First-principles data

BLYP predicts that cubic tricobalt tetraoxide has an a-axis length of 8.205 angstrom. In experiments on it, a = 8.083 Å (spinel). r2SCAN+U gives orthoferrite SmFeO3 (remark: 4f levels left out) a computed direct gap E_g^dir of 2.67 eV. In experiments on SmFeO3 (Pnma), the optical gap is 2.06 eV. PBE gives uranium(IV) oxide (No. 225) a μ_spin(U) of 1.67 μB. In experiments on it, the ordered moment is 1.82 μB (for U, neutron diffraction). rev-vdW-DF2 gives rock-salt holmium mononitride an a-axis length of 4.849 angstrom. In the lab, it shows a = 4.874 Å (NaCl type).